| formula | space group | case | experiment | functional | remark | result |
|---|---|---|---|---|---|---|
| VWTa2Ge2Si6 | I4mm | - | - | DFT (PBEsol) | - | ρ_calc 8.931 g cm⁻³; ⟨dNN⟩ 2.619 Å; lattice constant a 4.585 Å; unit-cell parameter c 16.11 Å; avg. distance from W to its 10 NNs 2.649 Å; avg. distance from V to its 10 NNs 2.638 Å |
| B-ditantalum pentoxide | - | neutral vacancy on the oxygen sublattice (site 3 of 3), 28-atom cell | - | r2SCAN meta-GGA | - | mean radial shift ⟨Δr⟩ of the defect's first neighbours (negative if inward) -0.005 Å; greatest distance moved by any host atom 0.127 Å |
| tetragonal Cd2SSe | No. 123 | - | - | DFT (PBEsol) | - | volume per atom 21.1 Å³ per atom |
| Ti2VCN2 | P-3m1 | Nb substituting for V, 1 in 4 | - | DFT (PBE) | doubtful | substitution energy E_sub -0.08 eV |
| monoclinic HfO8TiV2 | No. 6 | - | - | MACE-MPA-0 (machine-learned potential) | - | volume per atom 17.9 Å³ per atom |
| orthorhombic silicon(IV) oxide | No. 33 | (010) face, 10.7 Å film | SiO2 (amorphous): mean surface energy = 0.26 J/m² (siloxane (Si-O-Si) surface) | rigid-ion Morse (force field) | doubtful | γ_surf 2.02 J m-2 |
| orthorhombic BGaO2S | No. 46 | (010) face, 13.5 Å film | - | DFT (PBE) | doubtful: it includes the strain energy of another functional's geometry | γ_surf 0.37 J m-2 |
| SnGe3S4 | - | sheet | - | revPBE | doubtful | E_vac − E_CBM 3.33 eV |